Calculations on ZrSnSe4 (P-3m1, trigonal) with vdW-DF-C09 yield a cell volume per atom of 25.4 A^3/atom.

Calculations on ordered W0.75Mo0.25Se2 (P-6m2, hexagonal) (+3% uniaxial strain along [11-20]) with GFN1-xTB (tight binding) yield a calculated minimum vertical band gap of 1.175 eV.

With PBEsol, we obtain for ordered Si0.5Sn0.5 (P6_3/mmc, hexagonal) a calculated electronic band gap of 0.23 eV.

With LAK, we obtain for MoCrO6 (Amm2) (+1.5% biaxial strain in the (001) plane) a hole effective mass m_h* harmonically averaged over directions of 1.542 m₀.

Calculations on InAlB2N4 (Pm, monoclinic) (+1% biaxial strain in the (010) plane) with PBE (remark: doubtful) yield a hole effective mass m_h* harmonically averaged over directions of 0.451 m₀.

Calculations on TaSbO5 (I4mm) (at 3 GPa) with PBE yield a cell volume per atom of 18.6 A^3/atom.

With rev-vdW-DF2, we obtain for Hf3S4Se2 (P-3m1, trigonal) (+2% biaxial strain in the (0001) plane, other dimensions held) (remark: without LO-TO splitting) a maximum zone-center phonon frequency (no LO-TO splitting) of 311 cm⁻¹.

With GFN1-xTB (tight binding), we obtain for GeSi5N8 (Pm) (+3% biaxial strain in the (001) plane) a conduction-band effective mass of 1.04 m₀.

Calculations on layered perovskite Sr2MoO4 (I4/mmm, tetragonal) with PBEsol yield a cell volume per atom of 13.7 A^3/atom.

Calculations on CsBr (F-43m, cubic) with PBE+D4+SOC (remark: doubtful: it includes the strain energy of another functional's geometry) yield a total energy with respect to the NaCl-type structure of 126.8 meV atom⁻¹.

With PBEsol, we obtain for NaAuRe2O8 (I-4, tetragonal) a minimum optical phonon frequency ω_min at the Γ point (imaginary modes negative) of 41.91 cm⁻¹.

Calculations on IrCu (Cmmm) with PET-OMat-S (machine-learned potential) (remark: without LO-TO splitting) yield a maximum zone-center phonon frequency (no LO-TO splitting) of 231 cm⁻¹.